First-principles data

r²SCAN+rVV10 with HSE06 band edges predicts that iron at the molybdenum position (FeMo) in molybdenite (MoS₂) in P6₃/mmc (at the defect's most favorable μ limit) has a formation energy at the VBM for charge state +2 of 2.41 eV, a formation energy at the VBM for charge state +1 of 2.11 eV, a formation energy at the VBM for charge state 0 of 2.29 eV, a formation energy at the VBM for charge state -1 of 3.03 eV and a formation energy at the VBM for charge state -2 of 4.25 eV.
r²SCAN+rVV10 with HSE06 band edges predicts that a mercury monovacancy (VHg) in CsLiHgTe₂ in I4̄m2 (at the defect's most favorable μ limit) (remark: further charges may be stable) has a formation energy at the VBM for charge state +2 of 0.91 eV, a formation energy at the VBM for charge state 0 of 1.29 eV, a formation energy at the VBM for charge state -1 of 1.82 eV and a formation energy at the VBM for charge state -2 of 2.57 eV.
r²SCAN with HSE06 band edges predicts that a magnesium antisite on the copper site (MgCu) in kesterite-type Cu₂MgSnSe₄ (2c position, (x, y, z) = (0, 0.5, 0.25), growth chemical potentials minimizing the defect's E_form) has a formation energy at the VBM for charge state +1 of -0.25 eV and a formation energy at the VBM for charge state 0 of 0.71 eV.
r²SCAN+rVV10 with HSE06 band edges gives nitrogen at the sulfur position (NS) in Bi₄Se₃S₃ in Pmc2₁ (Wyck. 2a, frac. coords. 0 0.31 0.87, most defect-favoring growth limit) (remark: further charges may be stable) a formation energy at the VBM for charge state +3 of 1.17 eV, a formation energy at the VBM for charge state +2 of 1.86 eV, a formation energy at the VBM for charge state +1 of 2.46 eV and a formation energy at the VBM for charge state -1 of 3.68 eV.
r²SCAN with HSE06 band edges gives aluminum at the zirconium position (AlZr) in SrZrF₆ in Cmme (at the defect's most favorable μ limit) (remark: further charges may be stable) a formation energy at the VBM for charge state 0 of 2.74 eV and a formation energy at the VBM for charge state -1 of 4.79 eV.
r²SCAN+rVV10 with HSE06 band edges gives fluorine at the sulfur position (FS) in Ge₂SeS in P2₁/m (at the defect's most favorable μ limit) (remark: further charges may be stable) a formation energy at the VBM for charge state +1 of 0.57 eV, a formation energy at the VBM for charge state 0 of 1.50 eV and a formation energy at the VBM for charge state -1 of 2.33 eV.
r²SCAN with HSE06 band edges gives a native copper interstitial (Cuᵢ) in 2H-CuInO₂ (at the defect's most favorable μ limit) a formation energy at the VBM for charge state +1 of 0.68 eV and a formation energy at the VBM for charge state 0 of 2.26 eV.
r²SCAN with HSE06 band edges predicts that a magnesium antisite on the silicon site (MgSi) in Mg₂SiSe₄ in Pnma (at the defect's most favorable μ limit) has a formation energy at the VBM for charge state +2 of 0.98 eV, a formation energy at the VBM for charge state +1 of 1.88 eV, a formation energy at the VBM for charge state 0 of 2.29 eV, a formation energy at the VBM for charge state -1 of 2.96 eV and a formation energy at the VBM for charge state -2 of 3.99 eV.